Calculated properties

Compound & System & Method & Remark & Infrared intensity per cell for polarization perpendicular to the surface [km/mol] \\
\hline
hydroxylated α-cristobalite SiO2(101) (single silanols, 4.9 OH/nm²) & band of the antisymmetric C-H stretch of CH3 bonded to N (the higher in wavenumber of 2 such; 5 modes per cell) at the reacting site after the step O-H* + Mo(NMe2)4 → O-Mo(NMe2)3* + HNMe2, 1.6 nm² surface cell & PBEsol & not checked against measurements; the product may have lower forms & 1.7 \\